[HSE06+D3(BJ)] HfPtS₄ in P3̄m1: theoretical electronic band gap = 1.38 eV
[BLYP] ilmenite-type sodium niobium oxide in R3̄, biaxially strained by -1% in the (0001) plane: theoretical electronic band gap = 4.19 eV [observed: unstrained NaNbO3 (orthorhombic perovskite, Pbcm): band gap = 3.45 eV]
[MACE-MPA-0 (machine-learned potential)] ordered YSc₀.₅In₀.₅N₂ in P4/mmm, biaxially strained by +1.5% in the (001) plane: ΔE vs. the undeformed cell = 6.076 meV/atom, average in-plane stress (tensile positive) = 4.559 GPa
[r2SCAN meta-GGA] ordered Mg₀.₂₅Zn₀.₅Cd₀.₂₅S₀.₅Se₀.₅ in Pm: V/N = 23.3 Å3/atom